Simulation summary

hydrogen-terminated germanium (111) with one Ge-H bond per top-layer atom, etch step (*Ge)SiH3 + H2O(g) → *GeH + SiH3(OH)(g) (H2O breaking the last Si-Ge back bond), 1.25 nm² supercell; transition-state theory on HSE06-D3(BJ)//r2SCAN+rVV10 with a ωB97M-V cluster correction (remark: r2SCAN+rVV10 missed its lab check on barriers); log10(r/s⁻¹) for barrier crossing per vacant site from the gas at 1 Torr and 25 °C: -19.5; log10(r/s⁻¹) for barrier crossing per vacant site from the gas at 1 Torr and 250 °C: -10.6; log10(r/s⁻¹) for barrier crossing per vacant site from the gas at 1 Torr and 600 °C: -5.8
diamond(100)-(2×1) surface whose dimer atoms each carry one F, etch step F(g) → F (on the site's own C), with the surface's C-C parted (the first reaction of F• near the C-C back bond of (*C)2(*CF)CF), surface unit cell of 1.01 nm²; transition-state theory on rev-vdW-DF2//r2SCAN+rVV10 (remark: r2SCAN+rVV10 missed its lab check on barriers; another bond may react more easily; semilocal DFT tends to lower or remove radicals' barriers); log10(rate/s⁻¹) per free site, from the gas at 1 Torr and 25 °C: -30.3; log10(rate/s⁻¹) per free site, from the gas at 1 Torr and 250 °C: -15.7; log10(rate/s⁻¹) per free site, from the gas at 1 Torr and 600 °C: -7.9; log10 of the rate constant (s⁻¹) from the adsorbed state at 25 °C: -25.2; log10 of the rate constant (s⁻¹) from the adsorbed state at 250 °C: -9.6
α-cristobalite SiO2(101) with 4.9 single silanols per nm², etch step (*O)2SiCl2 + HCl(g) → (*O)SiCl3 + *OH (HCl breaking the Si-O back bond; once the site has reacted with 1 HCl), 1.63 nm² cell; transition-state theory on r2SCAN+rVV10 (remark: this method missed its lab check on barriers); log10(r/s⁻¹) for barrier crossing per vacant site from the gas at 1 Torr and 25 °C: -22.0; log10(r/s⁻¹) for barrier crossing per vacant site from the gas at 1 Torr and 250 °C: -11.7; log10(r/s⁻¹) for barrier crossing per vacant site from the gas at 1 Torr and 600 °C: -6.2; log10 of the rate constant in s⁻¹ for reaction from the adsorbed state at 25 °C: -18.8; log10 of the rate constant in s⁻¹ for reaction from the adsorbed state at 250 °C: -5.6; log10 of the rate constant in s⁻¹ for reaction from the adsorbed state at 600 °C: 1.4
amorphous Si₃N₄ surface terminated with 4.3 NH₂ and 4.3 NH per nm², etch step (*N)SiF3 + H2O(g) → *NH + SiF3(OH)(g) (H2O breaking the last Si-N back bond; once the site has reacted with 2 HF), at the Si atom initially coordinated to three F at 1.58, 1.58 and 1.58 Å and one N at 1.67 Å, breaking the 1.67 Å bond, 1.16 nm² supercell; transition-state theory on HSE06-D3(BJ)//r2SCAN+rVV10 (remark: r2SCAN+rVV10 missed its lab check on barriers; a lower path may exist; its edge-sharing tetrahedra may be unusually reactive; one patch of a glass that a learned potential made; one site of one small amorphous model; the surface is metastable, as it has a lower form); log10(r/s⁻¹) for barrier crossing per vacant site from the gas at 1 Torr and 25 °C: -14.0; log10(r/s⁻¹) for barrier crossing per vacant site from the gas at 1 Torr and 250 °C: -7.3; log10(r/s⁻¹) for barrier crossing per vacant site from the gas at 1 Torr and 600 °C: -3.6; log10 of the rate constant in s⁻¹ for reaction from the adsorbed state at 25 °C: -9.8; log10 of the rate constant in s⁻¹ for reaction from the adsorbed state at 250 °C: -0.7; log10 of the rate constant in s⁻¹ for reaction from the adsorbed state at 600 °C: 4.2
F-terminated Si(100)-(2×1) (one F per dimer atom), etch step (*Si)2(*SiF)SiF + NF3(g) → (*Si)(*SiF)SiF2 + *Si(NF2) (NF3 breaking the Si-Si back bond), 1.18 nm² supercell; transition-state theory on HSE06-D3(BJ)//r2SCAN+rVV10 (remark: r2SCAN+rVV10 missed its lab check on barriers; a lower path may exist; other bonds change too); log10(r/s⁻¹) for barrier crossing per vacant site from the gas at 1 Torr and 25 °C: -10.9; log10(r/s⁻¹) for barrier crossing per vacant site from the gas at 1 Torr and 250 °C: -5.1; log10(r/s⁻¹) for barrier crossing per vacant site from the gas at 1 Torr and 600 °C: -1.8; log10 of the rate constant in s⁻¹ for reaction from the adsorbed state at 25 °C: -1.6
LaF₃(0001), ligand transfer F* + SiCl3(CH3) → Cl* + SiFCl2(CH3), which hands Cl to a top La atom (originally bonded to 9 F), surface unit cell of 1.33 nm²; transition-state theory on HSE06-D3(BJ)//r2SCAN+rVV10 (remark: r2SCAN+rVV10 missed its lab check on barriers; other bonds change too; this method's largest rise lies between other states); log10(rate/s⁻¹) per free site, from the gas at 1 Torr and 350 °C: 4.4
adsorbate-free GaAs(110), reaction H2O → OH* + H* (dissociative adsorption), surface cell area 1.35 nm²; transition-state theory on RPBE//r2SCAN+rVV10 (remark: r2SCAN+rVV10 missed its lab check on barriers); log10(rate/s⁻¹) per free site from the gas at 1 Torr, 100 °C: -10.0; log10(rate/s⁻¹) per free site from the gas at 1 Torr, 200 °C: -7.4; log10(rate/s⁻¹) per free site from the gas at 1 Torr, 300 °C: -5.7; log10(rate/s⁻¹) per free site from the gas at 1 Torr, 400 °C: -4.5; log10 of the rate constant in s⁻¹ from the adsorbed state at 100 °C: -4.0; log10 of the rate constant in s⁻¹ from the adsorbed state at 200 °C: -0.5
hydroxylated α-Al₂O₃ (0001) with terminal and bridging OH densities of 5.1 and 5.1 nm⁻² respectively, reaction O-H* + Si2Cl6 → O-Si(SiCl3)Cl2* + HCl (first ligand exchange; SiCl3 = trichlorosilyl), 1.37 nm² surface cell; transition-state theory on RPBE//r2SCAN+rVV10 (remark: r2SCAN+rVV10 missed its lab check on barriers; a higher saddle may lie on the way); log10(r/s⁻¹) per free site from the gas at 1 Torr and 100 °C: -16.5; log10(r/s⁻¹) per free site from the gas at 1 Torr and 200 °C: -13.2; log10(r/s⁻¹) per free site from the gas at 1 Torr and 300 °C: -11.1; log10(r/s⁻¹) per free site from the gas at 1 Torr and 400 °C: -9.5
fluorinated TiO₂(101) (anatase) bearing 5.2 terminal F/nm² and 5.2 bridging F/nm², etch step *TiF2 + HCl(g) → *TiF2-Cl + H (on 1 O) (HCl splitting its H-Cl bond), 1.16 nm² supercell; transition-state theory on RPBE//r2SCAN+rVV10 (remark: not checked against measurements); log10(r/s⁻¹) for barrier crossing per vacant site from the gas at 1 Torr and 25 °C: -24.5; log10(r/s⁻¹) for barrier crossing per vacant site from the gas at 1 Torr and 250 °C: -13.0; log10(r/s⁻¹) for barrier crossing per vacant site from the gas at 1 Torr and 600 °C: -6.8
GaN(0001), with NH2 on three in four of the top Ga atoms and NH3 on the rest, etch step *Ga + *NH2 + HI(g) → *Ga-I + NH3(g) (HI turning NH2 into NH3), 1.05 nm² cell; transition-state theory on r2SCAN+rVV10 (remark: not checked against measurements; a higher saddle may lie on the way; the polar slab has an unscreened field; the saddle covers only a later part of the step; the saddle may be that of another motion); log10(rate/s⁻¹) per free site, from the gas at 1 Torr and 25 °C: -1.2; log10(rate/s⁻¹) per free site, from the gas at 1 Torr and 250 °C: -0.3; log10(rate/s⁻¹) per free site, from the gas at 1 Torr and 600 °C: 0.2; lg k from the beginning of the path, k in s⁻¹, at 25 °C: -7.1; lg k from the beginning of the path, k in s⁻¹, at 250 °C: 1.1; lg k from the beginning of the path, k in s⁻¹, at 600 °C: 5.4
β-ZrF₄(100) surface, ligand transfer F* + Ga(CH3)3 → CH3* + GaF(CH3)2, which hands CH3 to a top Zr atom (originally bonded to 6 F), surface unit cell of 1.54 nm²; transition-state theory on RPBE//r2SCAN+rVV10 (remark: r2SCAN+rVV10 missed its lab check on barriers; a higher saddle may lie on the way; a lower path may exist; the products lie above the transition state); log10(rate/s⁻¹) per free site, from the gas at 1 Torr and 150 °C: -8.7; log10(rate/s⁻¹) per free site, from the gas at 1 Torr and 250 °C: -7.3; log10(rate/s⁻¹) per free site, from the gas at 1 Torr and 350 °C: -6.4